orthorhombic Gd3GeO5N (Cmc2_1) / HSE06 hybrid DFT / computed band gap 4.1 eV
tetragonal Ge3Si (P-4m2) / r2SCAN meta-GGA / volume 22 Å³ per atom
tetragonal ThCuAsO (P4/nmm), (102)-oriented surface / r2SCAN meta-GGA (remark: on (102), nearest to O and Th) / energy of H2's fragments side by side in r2SCAN 0.26 eV
orthorhombic Y2C2Te (Cmcm) / r2SCAN+rVV10 / formation energy -1.0 eV per atom